harmonic transition-state theory on r2SCAN+rVV10//rev-vdW-DF2 predicts that the reaction Ti(CH3)2Cl2* + H* → Ti(CH3)Cl2* + CH4* on Al-terminated Al3Ti(110) (remark: the same calculation in rev-vdW-DF2 missed its lab check on barriers) has a log10 of the forward rate coefficient in s⁻¹ per surface site at 200 °C, for unit coverages of the reactants of 2.6, a log10 of the forward rate coefficient in s⁻¹ per surface site at 300 °C, for unit coverages of the reactants of 4.5 and a log10 of the forward rate coefficient in s⁻¹ per surface site at 400 °C, for unit coverages of the reactants of 5.8. ωB97M-V//r2SCAN+rVV10 predicts that the reaction O-H* + Hf(OiPr)4 → O-Hf(OiPr)3* + iPrOH (Hf(OiPr)4 = tetraisopropoxohafnium) on a-SiO₂ slab with 4.1 surface OH per nm² (1.45 nm² surface unit cell) (remark: not checked against measurements; one patch of a glass that a learned potential made; the slab has a lower form) has a reaction energy from the separated reactants to the adsorbed products of -2.16 eV, a reaction energy to the fully separated products, referenced to the separated reactants of -1.22 eV and an energy required to desorb the gaseous product of 0.94 eV. LAK ΔSCF on r2SCAN geometries predicts that an O atom (neighbours Ga at 1.94 Å (which has 5 O), In at 2.05 Å (4 O), In at 2.17 Å (6 O), In at 2.34 Å (6 O)) in amorphous mixed oxide of indium, gallium and zinc in the atomic proportions 2:2:1 (quenched sample no. 7, free of defects) (remark: not checked against measurements; a learned potential made the glass) has an O 1s chemical shift in binding energy, referenced to the average of all O sites in the defect-free film of 0.46 eV. PBEsol on rescaled r2SCAN geometries gives an interstitial B atom in OsAl [Pm3̄m] (B₂H₆/H₂ atmosphere at 1 bar per gas, in the absence of compound formation) (remark: not checked against measurements) a log10 of the boron solubility (atoms per host atom) at 100 °C of -7.6 and a log10 of the boron solubility (atoms per host atom) at 400 °C of -2.0.